Ta_Ge-doped rutile-type GeO2 (P42/mnm) at 2.08% Ge-site occupancy (7.5×10^20 cm^-3), periodic neutral impurities, r2SCAN lattice of the undoped host, spin-orbit coupling neglected by TASK on r2SCAN geometries (remark: not checked against measurements) => mean energy of the lowest minority-spin Ta d level in the conduction band above the valence band edge 5.69 eV, bottom of the lowest minority-spin Ta d level in the conduction band, above the valence band edge 5.59 eV, E_top − E_VBM of the lowest minority-spin Ta d resonance in the conduction band 5.86 eV, filling of the lowest minority-spin Ta d level in the conduction band 0.0 %, Ta weight of the lowest minority-spin Ta d level in the conduction band 43 %